r2SCAN+rVV10 gives an α-In2Se3-type monolayer of In2SeTe2 (Te-In-Se-In-Te from the bottom) (in a form with both metals fourfold, on its own relaxed lattice) (remark: not checked against measurements) a total energy minus that of the polar structure of 102.19 meV per 5-atom cell.

DFT-PBEsol predicts that α-In2Se3-type AlInSSe2 monolayer, atomic planes Se/Al/S/In/Se from bottom to top (relative to the polar form with its fourfold metal at the bottom, polarity-reversed form, own relaxed lattice) (remark: not checked against measurements) has a total energy minus that of the polar structure of 139.92 meV per 5-atom cell.

DFT-PBEsol predicts that α-In2Se3-type AlGaSSe2 monolayer, atomic planes Se/Al/S/Ga/Se from bottom to top (the polar form is the one with its fourfold metal below, in a form with sixfold metals and the middle anion off-centre, on its own relaxed lattice) (remark: not checked against measurements) has a total energy minus that of the polar structure of -34.16 meV per 5-atom cell.

DFT-PBEsol gives 1L GaInTe3 (α-In2Se3 prototype, bottom→top Te-Ga-Te-In-Te) (AbBaC-stacked and polar, not strained to the reference, which is the polar form with its tetrahedral metal below) (remark: not checked against measurements; the gap closes away from the polar form, so it's sensitive to the k-mesh) a total energy minus that of the polar structure of 14.71 meV per 5-atom cell.

DFT (LDA) gives an α-In2Se3-type monolayer of AlGaTe3 (Te-Al-Te-Ga-Te from the bottom) (the polar form is the one with its fourfold metal below, in a form with sixfold metals and the middle anion centred (AbCaB), on its own relaxed lattice) (remark: not checked against measurements; rough, as the gap is nearly or fully closed; the gap closes away from the polar form, so it's sensitive to the k-mesh; the polar form is unstable) a total energy minus that of the polar structure of -97.29 meV per 5-atom cell.

DFT-r2SCAN predicts that 1L-Ga2Se3 (α-In2Se3 type) (at -2% biaxial strain, in a form with both metals fourfold, on the polar form's lattice) (remark: not checked against measurements) has a total energy minus that of the polar structure of 54.16 meV per 5-atom cell.

DFT-PBEsol predicts that an α-In2Se3-type monolayer of Al2SeTe2 (Se-Al-Te-Al-Te from the bottom) (the polar form is the one with its fourfold metal below, in a form that is polar, but stacked as AbBaC, on the polar form's lattice) (remark: not checked against measurements; rough, as the gap is nearly or fully closed; the gap closes away from the polar form, so it's sensitive to the k-mesh) has a total energy minus that of the polar structure of -6.03 meV per 5-atom cell.

HSE06 on r2SCAN+rVV10 geometries predicts that α-In2Se3-type AlGaS2Se monolayer, atomic planes S/Al/Se/Ga/S from bottom to top (polarization-flipped form with the fourfold metal on top, at the lattice of the polar form with the fourfold metal at the bottom) (remark: not checked against measurements) has a total energy minus that of the polar structure of -385.90 meV per 5-atom cell and an electrostatic potential difference (top vacuum minus bottom vacuum) of 1.900 V.